DFT results

Compound & Space group & Case & Method & Theoretical smallest direct gap [eV] \\
\hline
Br1 Co1 S1 & C2/m & atomically thin sheet, thickness 1 layer & r2SCAN+rVV10 & 1.286 \\